Relaxed structures from a DFT study of Ru(acac)2(CO)2 adsorbed on Al-terminated RuAl(100) precovered with 11.2 H per nm²

They can include metastable forms and reference structures, such as a clean host or a free molecule. Learned potentials proposed many of the starting structures, and made any amorphous part.

A slab (Al72C12H32O6Ru55), relaxed in rev-vdW-DF2 with the first 72 atoms held:
177
Lattice="12.6974 0 0 0 12.6974 0 0 0 27.5" pbc="T T F"
Al 0 0 6
Al 4.233 0 6
Al 8.465 0 6
Al 2.116 2.116 6
Al 6.349 2.116 6
Al 10.581 2.116 6
Al 0 4.233 6
Al 4.233 4.233 6
Al 8.465 4.233 6
Al 2.116 6.349 6
Al 6.349 6.349 6
Al 10.581 6.349 6
Al 0 8.465 6
Al 4.233 8.465 6
Al 8.465 8.465 6
Al 2.116 10.581 6
Al 6.349 10.581 6
Al 10.581 10.581 6
Ru 2.116 0 7.496
Ru 6.349 0 7.496
Ru 10.581 0 7.496
Ru 0 2.116 7.496
Ru 4.233 2.116 7.496
Ru 8.465 2.116 7.496
Ru 2.116 4.233 7.496
Ru 6.349 4.233 7.496
Ru 10.581 4.233 7.496
Ru 0 6.349 7.496
Ru 4.233 6.349 7.496
Ru 8.465 6.349 7.496
Ru 2.116 8.465 7.496
Ru 6.349 8.465 7.496
Ru 10.581 8.465 7.496
Ru 0 10.581 7.496
Ru 4.233 10.581 7.496
Ru 8.465 10.581 7.496
Al 0 0 8.993
Al 4.233 0 8.993
Al 8.465 0 8.993
Al 2.116 2.116 8.993
Al 6.349 2.116 8.993
Al 10.581 2.116 8.993
Al 0 4.233 8.993
Al 4.233 4.233 8.993
Al 8.465 4.233 8.993
Al 2.116 6.349 8.993
Al 6.349 6.349 8.993
Al 10.581 6.349 8.993
Al 0 8.465 8.993
Al 4.233 8.465 8.993
Al 8.465 8.465 8.993
Al 2.116 10.581 8.993
Al 6.349 10.581 8.993
Al 10.581 10.581 8.993
Ru 2.116 0 10.489
Ru 6.349 0 10.489
Ru 10.581 0 10.489
Ru 0 2.116 10.489
Ru 4.233 2.116 10.489
Ru 8.465 2.116 10.489
Ru 2.116 4.233 10.489
Ru 6.349 4.233 10.489
Ru 10.581 4.233 10.489
Ru 0 6.349 10.489
Ru 4.233 6.349 10.489
Ru 8.465 6.349 10.489
Ru 2.116 8.465 10.489
Ru 6.349 8.465 10.489
Ru 10.581 8.465 10.489
Ru 0 10.581 10.489
Ru 4.233 10.581 10.489
Ru 8.465 10.581 10.489
Al 4.259 4.203 11.935
Al 12.694 4.25 11.918
Al 2.123 6.372 11.928
Al 4.238 8.491 11.938
Al 4.24 0.005 11.985
Al 2.154 2.115 11.952
Al 6.345 2.112 11.999
Al 10.527 2.093 11.952
Al 8.457 4.236 11.988
Al 6.383 6.346 11.981
Al 10.568 6.362 11.974
Al 8.468 8.462 11.985
Al 12.679 8.471 11.969
Al 2.125 10.576 11.952
Al 6.356 10.588 11.991
Al 10.569 10.579 11.989
Al 8.456 12.696 12.003
Al 12.678 12.661 11.951
Ru 12.68 2.12 13.357
Ru 2.08 4.258 13.433
Ru 4.23 6.349 13.426
Ru 2.079 0.021 13.478
Ru 10.627 4.226 13.458
Ru 0.054 6.316 13.462
Ru 2.073 8.45 13.526
Ru 10.589 8.438 13.538
Ru 6.36 8.462 13.549
Ru 12.689 10.585 13.515
Ru 6.316 0.005 13.572
Ru 10.609 0.004 13.571
Ru 4.202 2.109 13.587
Ru 8.47 2.117 13.564
Ru 6.367 4.234 13.556
Ru 8.48 6.351 13.576
Ru 4.227 10.593 13.556
Ru 8.478 10.574 13.551
Al 4.167 4.291 14.678
Al 4.185 8.409 14.691
Al 2.053 10.604 14.738
Al 0.061 0.081 14.912
Al 2.002 2.165 14.871
Al 10.638 2.194 14.876
Al 0.008 4.19 14.858
Al 2.183 6.336 14.857
Al 10.682 6.252 14.908
Al 12.69 8.44 14.893
Al 4.118 0.007 15.002
Al 6.346 2.124 15.001
Al 8.567 4.244 14.958
Al 6.284 6.335 14.98
Al 8.479 8.457 14.999
Al 6.362 10.591 14.989
Al 10.642 10.564 14.971
Al 8.458 12.695 14.968
H 6.283 0.004 15.236
H 8.462 2.102 15.227
H 6.421 4.223 15.22
H 8.452 6.379 15.241
H 10.508 8.423 15.19
H 6.373 8.477 15.217
H 4.272 10.552 15.227
H 8.503 10.566 15.217
H 10.522 12.643 15.22
H 4.2 2.149 15.26
H 8.548 4.289 16.549
O 10.747 1.927 16.646
H 6.297 2.174 16.601
O 0.264 3.674 16.57
H 6.211 6.349 16.584
C 11.84 6.618 16.645
O 12.377 7.791 16.628
H 8.514 8.444 16.599
H 6.303 10.522 16.585
H 10.692 10.501 16.571
H 4.05 12.675 16.608
H 8.411 12.664 16.562
C 1.129 2.484 16.732
O 2.339 6.377 16.871
C 0.308 1.252 17.079
C 11.619 1.171 17.266
C 1.386 5.985 17.505
H 2.814 3.594 17.559
H 0.872 0.538 17.691
C 2.154 2.752 17.828
Ru 12.491 5.301 17.928
H 10.128 12.433 17.867
H 2.793 1.869 17.982
C 11.034 0.215 18.262
H 8.719 2.876 18.438
O 10.801 4.238 18.355
H 11.756 12.153 18.588
H 1.666 2.999 18.792
C 9.759 4.677 18.965
H 10.735 0.815 19.14
H 7.667 4.175 19.089
C 8.648 3.687 19.172
O 11.961 6.616 19.372
C 9.651 5.975 19.494
C 10.734 6.832 19.72
H 10.581 8.951 19.7
H 8.683 6.277 19.891
H 8.728 3.263 20.187
C 10.53 8.135 20.441
H 9.559 8.181 20.947
H 11.341 8.295 21.165

A slab (Al72C12H32O6Ru55), relaxed in rev-vdW-DF2 with the first 72 atoms held:
177
Lattice="12.6974 0 0 0 12.6974 0 0 0 27.5" pbc="T T F"
Al 0 0 6
Al 4.233 0 6
Al 8.465 0 6
Al 2.116 2.116 6
Al 6.349 2.116 6
Al 10.581 2.116 6
Al 0 4.233 6
Al 4.233 4.233 6
Al 8.465 4.233 6
Al 2.116 6.349 6
Al 6.349 6.349 6
Al 10.581 6.349 6
Al 0 8.465 6
Al 4.233 8.465 6
Al 8.465 8.465 6
Al 2.116 10.581 6
Al 6.349 10.581 6
Al 10.581 10.581 6
Ru 2.116 0 7.496
Ru 6.349 0 7.496
Ru 10.581 0 7.496
Ru 0 2.116 7.496
Ru 4.233 2.116 7.496
Ru 8.465 2.116 7.496
Ru 2.116 4.233 7.496
Ru 6.349 4.233 7.496
Ru 10.581 4.233 7.496
Ru 0 6.349 7.496
Ru 4.233 6.349 7.496
Ru 8.465 6.349 7.496
Ru 2.116 8.465 7.496
Ru 6.349 8.465 7.496
Ru 10.581 8.465 7.496
Ru 0 10.581 7.496
Ru 4.233 10.581 7.496
Ru 8.465 10.581 7.496
Al 0 0 8.993
Al 4.233 0 8.993
Al 8.465 0 8.993
Al 2.116 2.116 8.993
Al 6.349 2.116 8.993
Al 10.581 2.116 8.993
Al 0 4.233 8.993
Al 4.233 4.233 8.993
Al 8.465 4.233 8.993
Al 2.116 6.349 8.993
Al 6.349 6.349 8.993
Al 10.581 6.349 8.993
Al 0 8.465 8.993
Al 4.233 8.465 8.993
Al 8.465 8.465 8.993
Al 2.116 10.581 8.993
Al 6.349 10.581 8.993
Al 10.581 10.581 8.993
Ru 2.116 0 10.489
Ru 6.349 0 10.489
Ru 10.581 0 10.489
Ru 0 2.116 10.489
Ru 4.233 2.116 10.489
Ru 8.465 2.116 10.489
Ru 2.116 4.233 10.489
Ru 6.349 4.233 10.489
Ru 10.581 4.233 10.489
Ru 0 6.349 10.489
Ru 4.233 6.349 10.489
Ru 8.465 6.349 10.489
Ru 2.116 8.465 10.489
Ru 6.349 8.465 10.489
Ru 10.581 8.465 10.489
Ru 0 10.581 10.489
Ru 4.233 10.581 10.489
Ru 8.465 10.581 10.489
Al 2.104 2.095 11.935
Al 6.335 2.119 11.93
Al 4.238 4.241 11.92
Al 8.47 4.216 11.94
Al 12.675 4.233 11.935
Al 10.639 6.329 11.947
Al 8.444 8.513 11.95
Al 6.345 10.573 11.948
Al 10.585 10.579 11.939
Al 0.02 0.002 11.976
Al 10.587 2.138 11.958
Al 2.123 6.379 11.981
Al 6.321 6.354 11.961
Al 0.024 8.468 11.981
Al 4.229 8.465 11.988
Al 2.123 10.574 11.974
Al 4.216 12.682 11.979
Al 8.461 12.671 11.958
Ru 8.445 2.126 13.445
Ru 8.507 6.353 13.358
Ru 6.372 0.021 13.494
Ru 10.565 0.008 13.459
Ru 4.258 2.085 13.532
Ru 2.108 4.244 13.45
Ru 6.331 4.213 13.52
Ru 10.573 8.456 13.467
Ru 0.043 10.59 13.515
Ru 4.203 10.575 13.541
Ru 2.105 0 13.581
Ru 12.632 2.091 13.596
Ru 10.572 4.237 13.603
Ru 4.268 6.371 13.582
Ru 12.692 6.376 13.584
Ru 2.12 8.453 13.577
Ru 6.367 8.461 13.584
Ru 8.461 10.572 13.63
Al 2.109 2.168 14.678
Al 0.058 4.243 14.699
Al 4.16 4.23 14.67
Al 10.624 10.588 14.685
Al 6.31 10.664 14.705
Al 6.401 2.059 14.836
Al 8.442 4.274 14.824
Al 8.525 8.341 14.838
Al 8.497 0.059 14.872
Al 10.455 2.065 14.901
Al 6.513 6.316 14.867
Al 10.524 6.392 14.891
Al 2.132 6.312 14.989
Al 4.228 8.461 15.001
Al 12.636 8.488 14.973
Al 2.113 10.58 15.009
Al 4.291 12.681 14.98
Al 12.592 12.673 14.998
H 4.252 2.128 15.212
H 6.158 4.193 15.185
H 2.1 8.459 15.243
H 0.09 10.588 15.185
H 4.182 10.559 15.214
H 2.096 0.013 15.253
H 12.574 2.13 15.283
H 10.637 4.208 15.281
H 4.372 6.353 15.26
H 12.68 6.388 15.257
H 6.376 8.487 15.261
H 8.401 10.526 15.322
H 4.247 0.008 16.585
C 9.347 1.761 16.641
O 8.251 4.781 16.552
H 2.151 6.26 16.596
H 4.343 8.5 16.605
H 0.005 8.575 16.568
H 2.119 10.582 16.604
H 12.608 12.676 16.61
O 8.788 0.596 16.666
C 7.351 5.948 16.75
O 10.406 6.647 16.662
O 6.199 2.162 16.838
C 8.112 7.182 17.136
C 9.478 7.423 17.201
H 0.22 4.777 17.295
H 10.749 9.158 17.405
C 7.128 2.523 17.522
H 5.647 4.795 17.488
H 7.497 7.913 17.673
C 6.298 5.626 17.806
Ru 8.761 3.145 17.888
O 10.644 3.983 17.92
H 1.118 3.376 18.008
H 5.652 6.501 17.977
C 10.004 8.594 17.989
C 0.293 4.088 18.153
H 9.202 9.256 18.342
C 11.679 3.39 18.397
H 6.757 5.338 18.772
H 10.553 8.202 18.862
H 0.552 4.725 19.014
C 11.661 2.207 19.152
O 9.294 1.911 19.396
H 12.623 1.796 19.455
C 10.513 1.59 19.668
H 10.343 12.211 20.107
C 10.643 0.439 20.626
H 11.668 0.32 20.995
H 9.954 0.576 21.471

A slab (Al72C12H32O6Ru55), relaxed in rev-vdW-DF2 with the first 72 atoms held:
177
Lattice="12.6974 0 0 0 12.6974 0 0 0 27.5" pbc="T T F"
Al 0 0 6
Al 4.233 0 6
Al 8.465 0 6
Al 2.116 2.116 6
Al 6.349 2.116 6
Al 10.581 2.116 6
Al 0 4.233 6
Al 4.233 4.233 6
Al 8.465 4.233 6
Al 2.116 6.349 6
Al 6.349 6.349 6
Al 10.581 6.349 6
Al 0 8.465 6
Al 4.233 8.465 6
Al 8.465 8.465 6
Al 2.116 10.581 6
Al 6.349 10.581 6
Al 10.581 10.581 6
Ru 2.116 0 7.496
Ru 6.349 0 7.496
Ru 10.581 0 7.496
Ru 0 2.116 7.496
Ru 4.233 2.116 7.496
Ru 8.465 2.116 7.496
Ru 2.116 4.233 7.496
Ru 6.349 4.233 7.496
Ru 10.581 4.233 7.496
Ru 0 6.349 7.496
Ru 4.233 6.349 7.496
Ru 8.465 6.349 7.496
Ru 2.116 8.465 7.496
Ru 6.349 8.465 7.496
Ru 10.581 8.465 7.496
Ru 0 10.581 7.496
Ru 4.233 10.581 7.496
Ru 8.465 10.581 7.496
Al 0 0 8.993
Al 4.233 0 8.993
Al 8.465 0 8.993
Al 2.116 2.116 8.993
Al 6.349 2.116 8.993
Al 10.581 2.116 8.993
Al 0 4.233 8.993
Al 4.233 4.233 8.993
Al 8.465 4.233 8.993
Al 2.116 6.349 8.993
Al 6.349 6.349 8.993
Al 10.581 6.349 8.993
Al 0 8.465 8.993
Al 4.233 8.465 8.993
Al 8.465 8.465 8.993
Al 2.116 10.581 8.993
Al 6.349 10.581 8.993
Al 10.581 10.581 8.993
Ru 2.116 0 10.489
Ru 6.349 0 10.489
Ru 10.581 0 10.489
Ru 0 2.116 10.489
Ru 4.233 2.116 10.489
Ru 8.465 2.116 10.489
Ru 2.116 4.233 10.489
Ru 6.349 4.233 10.489
Ru 10.581 4.233 10.489
Ru 0 6.349 10.489
Ru 4.233 6.349 10.489
Ru 8.465 6.349 10.489
Ru 2.116 8.465 10.489
Ru 6.349 8.465 10.489
Ru 10.581 8.465 10.489
Ru 0 10.581 10.489
Ru 4.233 10.581 10.489
Ru 8.465 10.581 10.489
Al 6.34 2.097 11.926
Al 8.499 4.222 11.938
Al 4.208 4.251 11.936
Al 10.628 6.324 11.948
Al 8.451 8.505 11.934
Al 10.591 10.596 11.939
Al 0.008 0.011 11.989
Al 2.081 2.112 11.988
Al 10.593 2.123 11.984
Al 12.689 4.228 11.992
Al 2.121 6.357 11.999
Al 6.313 6.359 11.95
Al 0.027 8.46 11.992
Al 4.221 8.464 11.993
Al 2.122 10.577 11.986
Al 6.334 10.585 11.954
Al 4.223 12.663 11.975
Al 8.477 12.694 11.967
Ru 4.242 2.078 13.437
Ru 6.378 4.216 13.416
Ru 8.476 6.377 13.367
Ru 10.543 8.441 13.446
Ru 6.369 0.026 13.512
Ru 10.572 0.009 13.542
Ru 8.405 2.138 13.463
Ru 2.108 4.237 13.533
Ru 6.38 8.447 13.491
Ru 0.013 10.589 13.527
Ru 4.229 10.582 13.549
Ru 8.46 10.586 13.516
Ru 2.127 0.002 13.564
Ru 12.678 2.114 13.585
Ru 10.558 4.245 13.581
Ru 4.268 6.351 13.592
Ru 12.685 6.35 13.572
Ru 2.136 8.459 13.571
Al 4.296 4.148 14.668
Al 10.55 10.505 14.698
Al 6.379 10.576 14.737
Al 8.402 4.283 14.838
Al 8.438 0.028 14.895
Al 6.284 2.132 14.855
Al 10.471 2.134 14.903
Al 6.467 6.318 14.884
Al 10.513 6.393 14.884
Al 8.435 8.425 14.879
Al 0.009 0.01 14.992
Al 4.293 0.035 14.991
Al 2.198 2.119 14.975
Al 0.007 4.223 14.977
Al 2.123 6.361 14.997
Al 4.338 8.466 15
Al 12.636 8.469 14.953
Al 2.121 10.567 15.002
H 2.111 4.253 15.199
H 12.687 6.333 15.237
H 2.144 8.466 15.235
H 0.016 10.613 15.195
H 4.178 10.595 15.213
H 10.65 12.65 15.197
H 2.117 12.671 15.228
H 12.667 2.105 15.254
H 10.572 4.249 15.252
H 4.261 6.292 15.263
H 12.677 8.543 16.548
O 8.802 0.634 16.639
C 9.334 1.816 16.637
H 2.22 2.178 16.576
H 0.003 4.185 16.563
O 8.183 4.749 16.564
H 2.16 6.284 16.596
O 10.334 6.652 16.632
H 4.388 8.484 16.607
H 2.105 10.587 16.595
H 4.298 12.646 16.59
H 12.6 12.657 16.592
C 7.291 5.908 16.776
O 6.159 2.115 16.87
C 8.039 7.133 17.177
C 9.397 7.416 17.186
H 5.559 4.746 17.429
H 10.684 9.139 17.417
C 7.115 2.462 17.517
H 7.419 7.862 17.712
C 6.206 5.564 17.79
Ru 8.719 3.144 17.919
H 5.561 6.438 17.971
C 9.925 8.578 17.986
O 10.389 4.255 18.273
H 9.127 9.249 18.331
H 12.362 5.743 18.386
H 6.636 5.245 18.759
H 10.454 8.176 18.866
C 11.415 3.907 18.965
H 0.785 4.505 19.039
C 12.483 4.951 19.134
O 9.279 1.885 19.398
C 11.542 2.663 19.606
C 10.492 1.765 19.827
H 10.693 12.349 19.994
H 12.497 2.441 20.08
H 12.405 5.388 20.143
C 10.716 0.531 20.657
H 11.68 0.552 21.178
H 9.9 0.415 21.383

A slab (Al72C12H32O6Ru55), relaxed in rev-vdW-DF2 with the first 72 atoms held:
177
Lattice="12.6974 0 0 0 12.6974 0 0 0 27.5" pbc="T T F"
Al 0 0 6
Al 4.233 0 6
Al 8.465 0 6
Al 2.116 2.116 6
Al 6.349 2.116 6
Al 10.581 2.116 6
Al 0 4.233 6
Al 4.233 4.233 6
Al 8.465 4.233 6
Al 2.116 6.349 6
Al 6.349 6.349 6
Al 10.581 6.349 6
Al 0 8.465 6
Al 4.233 8.465 6
Al 8.465 8.465 6
Al 2.116 10.581 6
Al 6.349 10.581 6
Al 10.581 10.581 6
Ru 2.116 0 7.496
Ru 6.349 0 7.496
Ru 10.581 0 7.496
Ru 0 2.116 7.496
Ru 4.233 2.116 7.496
Ru 8.465 2.116 7.496
Ru 2.116 4.233 7.496
Ru 6.349 4.233 7.496
Ru 10.581 4.233 7.496
Ru 0 6.349 7.496
Ru 4.233 6.349 7.496
Ru 8.465 6.349 7.496
Ru 2.116 8.465 7.496
Ru 6.349 8.465 7.496
Ru 10.581 8.465 7.496
Ru 0 10.581 7.496
Ru 4.233 10.581 7.496
Ru 8.465 10.581 7.496
Al 0 0 8.993
Al 4.233 0 8.993
Al 8.465 0 8.993
Al 2.116 2.116 8.993
Al 6.349 2.116 8.993
Al 10.581 2.116 8.993
Al 0 4.233 8.993
Al 4.233 4.233 8.993
Al 8.465 4.233 8.993
Al 2.116 6.349 8.993
Al 6.349 6.349 8.993
Al 10.581 6.349 8.993
Al 0 8.465 8.993
Al 4.233 8.465 8.993
Al 8.465 8.465 8.993
Al 2.116 10.581 8.993
Al 6.349 10.581 8.993
Al 10.581 10.581 8.993
Ru 2.116 0 10.489
Ru 6.349 0 10.489
Ru 10.581 0 10.489
Ru 0 2.116 10.489
Ru 4.233 2.116 10.489
Ru 8.465 2.116 10.489
Ru 2.116 4.233 10.489
Ru 6.349 4.233 10.489
Ru 10.581 4.233 10.489
Ru 0 6.349 10.489
Ru 4.233 6.349 10.489
Ru 8.465 6.349 10.489
Ru 2.116 8.465 10.489
Ru 6.349 8.465 10.489
Ru 10.581 8.465 10.489
Ru 0 10.581 10.489
Ru 4.233 10.581 10.489
Ru 8.465 10.581 10.489
Al 6.34 2.097 11.926
Al 8.499 4.222 11.938
Al 4.208 4.251 11.936
Al 10.628 6.324 11.948
Al 8.451 8.505 11.934
Al 10.591 10.596 11.939
Al 0.008 0.011 11.989
Al 2.081 2.112 11.988
Al 10.593 2.123 11.984
Al 12.689 4.228 11.992
Al 2.121 6.357 11.999
Al 6.313 6.359 11.95
Al 0.027 8.46 11.992
Al 4.221 8.464 11.994
Al 2.122 10.577 11.986
Al 6.334 10.585 11.954
Al 4.223 12.663 11.975
Al 8.477 12.694 11.967
Ru 4.242 2.078 13.438
Ru 6.378 4.216 13.416
Ru 8.476 6.376 13.367
Ru 10.543 8.441 13.446
Ru 6.369 0.026 13.512
Ru 10.572 0.008 13.541
Ru 8.405 2.138 13.463
Ru 2.108 4.237 13.533
Ru 6.38 8.447 13.491
Ru 0.013 10.589 13.527
Ru 4.229 10.582 13.549
Ru 8.46 10.586 13.516
Ru 2.127 0.002 13.564
Ru 12.678 2.114 13.585
Ru 10.557 4.245 13.581
Ru 4.268 6.351 13.592
Ru 12.685 6.35 13.571
Ru 2.136 8.459 13.571
Al 4.296 4.148 14.668
Al 10.55 10.505 14.698
Al 6.379 10.576 14.737
Al 8.402 4.284 14.838
Al 8.438 0.028 14.894
Al 6.284 2.132 14.855
Al 10.471 2.134 14.902
Al 6.468 6.318 14.884
Al 10.513 6.393 14.885
Al 8.436 8.425 14.878
Al 0.009 0.01 14.992
Al 4.293 0.035 14.991
Al 2.198 2.119 14.975
Al 0.007 4.223 14.977
Al 2.123 6.36 14.997
Al 4.338 8.466 15
Al 12.636 8.469 14.953
Al 2.121 10.567 15.002
H 2.111 4.253 15.199
H 12.687 6.333 15.236
H 2.144 8.466 15.235
H 0.016 10.613 15.195
H 4.178 10.595 15.213
H 10.65 12.649 15.196
H 2.117 12.671 15.228
H 12.667 2.105 15.254
H 10.572 4.249 15.252
H 4.261 6.292 15.263
H 12.676 8.543 16.548
O 8.803 0.633 16.637
C 9.334 1.815 16.635
H 2.22 2.178 16.576
H 0.003 4.185 16.562
O 8.183 4.748 16.565
H 2.16 6.284 16.596
O 10.333 6.651 16.633
H 4.388 8.484 16.607
H 2.105 10.587 16.595
H 4.298 12.646 16.59
H 12.6 12.657 16.592
C 7.291 5.907 16.777
O 6.159 2.114 16.87
C 8.038 7.133 17.178
C 9.396 7.415 17.186
H 5.558 4.746 17.428
H 10.683 9.139 17.414
C 7.114 2.46 17.517
H 7.418 7.862 17.713
C 6.205 5.563 17.79
Ru 8.719 3.141 17.919
H 5.56 6.437 17.971
C 9.924 8.579 17.985
O 10.393 4.249 18.274
H 9.126 9.249 18.329
H 12.372 5.731 18.391
H 6.634 5.243 18.759
H 10.454 8.177 18.865
C 11.423 3.891 18.954
H 0.794 4.486 19.033
C 12.492 4.931 19.131
O 9.283 1.876 19.39
C 11.553 2.637 19.578
C 10.502 1.743 19.802
H 10.686 12.324 19.946
H 12.513 2.406 20.038
H 12.415 5.36 20.145
C 10.729 0.5 20.617
H 11.701 0.508 21.122
H 9.923 0.384 21.355

A slab (Al72C12H32O6Ru55), relaxed in rev-vdW-DF2 with the first 72 atoms held:
177
Lattice="12.6974 0 0 0 12.6974 0 0 0 27.5" pbc="T T F"
Al 0 0 6
Al 4.233 0 6
Al 8.465 0 6
Al 2.116 2.116 6
Al 6.349 2.116 6
Al 10.581 2.116 6
Al 0 4.233 6
Al 4.233 4.233 6
Al 8.465 4.233 6
Al 2.116 6.349 6
Al 6.349 6.349 6
Al 10.581 6.349 6
Al 0 8.465 6
Al 4.233 8.465 6
Al 8.465 8.465 6
Al 2.116 10.581 6
Al 6.349 10.581 6
Al 10.581 10.581 6
Ru 2.116 0 7.496
Ru 6.349 0 7.496
Ru 10.581 0 7.496
Ru 0 2.116 7.496
Ru 4.233 2.116 7.496
Ru 8.465 2.116 7.496
Ru 2.116 4.233 7.496
Ru 6.349 4.233 7.496
Ru 10.581 4.233 7.496
Ru 0 6.349 7.496
Ru 4.233 6.349 7.496
Ru 8.465 6.349 7.496
Ru 2.116 8.465 7.496
Ru 6.349 8.465 7.496
Ru 10.581 8.465 7.496
Ru 0 10.581 7.496
Ru 4.233 10.581 7.496
Ru 8.465 10.581 7.496
Al 0 0 8.993
Al 4.233 0 8.993
Al 8.465 0 8.993
Al 2.116 2.116 8.993
Al 6.349 2.116 8.993
Al 10.581 2.116 8.993
Al 0 4.233 8.993
Al 4.233 4.233 8.993
Al 8.465 4.233 8.993
Al 2.116 6.349 8.993
Al 6.349 6.349 8.993
Al 10.581 6.349 8.993
Al 0 8.465 8.993
Al 4.233 8.465 8.993
Al 8.465 8.465 8.993
Al 2.116 10.581 8.993
Al 6.349 10.581 8.993
Al 10.581 10.581 8.993
Ru 2.116 0 10.489
Ru 6.349 0 10.489
Ru 10.581 0 10.489
Ru 0 2.116 10.489
Ru 4.233 2.116 10.489
Ru 8.465 2.116 10.489
Ru 2.116 4.233 10.489
Ru 6.349 4.233 10.489
Ru 10.581 4.233 10.489
Ru 0 6.349 10.489
Ru 4.233 6.349 10.489
Ru 8.465 6.349 10.489
Ru 2.116 8.465 10.489
Ru 6.349 8.465 10.489
Ru 10.581 8.465 10.489
Ru 0 10.581 10.489
Ru 4.233 10.581 10.489
Ru 8.465 10.581 10.489
Al 4.202 0.029 11.937
Al 8.492 0.003 11.938
Al 4.261 4.225 11.943
Al 12.673 4.241 11.931
Al 2.101 6.349 11.929
Al 4.259 8.437 11.929
Al 6.384 10.56 11.948
Al 2.124 2.089 11.957
Al 10.57 2.111 11.984
Al 6.361 2.152 11.957
Al 8.46 4.245 11.98
Al 6.37 6.346 11.981
Al 10.567 6.356 11.99
Al 8.475 8.453 11.988
Al 12.676 8.476 11.988
Al 2.056 10.603 11.951
Al 10.587 10.581 11.998
Al 0.003 12.672 11.975
Ru 4.204 10.571 13.346
Ru 6.319 0.014 13.423
Ru 2.12 4.224 13.446
Ru 2.142 8.472 13.45
Ru 0.025 2.095 13.473
Ru 4.219 2.096 13.526
Ru 10.566 4.233 13.54
Ru 12.694 6.346 13.546
Ru 4.242 6.368 13.473
Ru 10.594 0.006 13.583
Ru 8.471 2.149 13.576
Ru 6.359 4.233 13.579
Ru 8.446 6.351 13.572
Ru 6.335 8.474 13.553
Ru 10.588 8.466 13.566
Ru 0.013 10.589 13.596
Ru 8.45 10.559 13.55
Ru 2.145 12.683 13.592
Al 0.038 4.162 14.686
Al 4.18 4.24 14.701
Al 2.178 6.366 14.697
Al 8.385 12.696 14.663
Al 6.294 2.065 14.825
Al 4.208 8.518 14.832
Al 6.236 10.639 14.835
Al 0.032 0.062 14.928
Al 2.11 2.162 14.898
Al 2.184 10.519 14.883
Al 4.299 12.623 14.858
Al 10.674 2.131 14.987
Al 8.475 4.255 15.017
Al 6.272 6.363 14.988
Al 10.576 6.36 14.984
Al 0.074 8.459 14.962
Al 8.46 8.459 14.989
Al 10.581 10.57 14.989
H 6.406 4.241 15.244
H 10.562 4.252 15.21
H 12.66 6.289 15.219
H 8.424 6.354 15.239
H 6.382 8.516 15.217
H 10.599 8.463 15.232
H 8.409 10.562 15.226
H 2.191 12.591 15.242
H 8.506 2.158 15.25
H 0.011 10.603 15.259
H 10.527 12.688 15.252
H 10.64 2.131 16.596
H 8.456 4.233 16.613
H 10.631 6.287 16.581
H 6.184 6.381 16.596
H 0.014 8.398 16.56
H 8.403 8.496 16.59
H 10.508 10.632 16.589
O 4.491 12.037 16.553
O 0.227 0.106 16.7
O 2.277 2.025 16.692
O 2.359 10.242 16.652
C 5.396 10.898 16.72
O 6.177 2.256 16.915
C 3.292 9.423 17.146
C 4.659 9.652 17.076
H 1.959 7.734 17.346
C 5.188 1.854 17.459
H 7.04 12.113 17.466
H 5.277 8.885 17.559
C 6.459 11.222 17.764
C 2.763 8.237 17.909
H 7.163 10.382 17.876
C 0.621 12.674 17.92
Ru 3.681 0.985 17.963
C 2 2.154 18.037
H 0.425 10.56 18.078
H 2.563 4.216 18.209
H 3.559 7.529 18.174
H 0.794 3.914 18.267
C 1.408 0.937 18.593
C 1.785 3.532 18.577
C 0.137 11.458 18.646
H 11.733 11.473 18.668
H 2.292 8.603 18.837
H 6.009 11.433 18.75
C 4.351 0.613 19.656
H 1.39 0.871 19.683
H 1.811 3.522 19.675
H 0.532 11.399 19.667
O 4.726 0.445 20.74
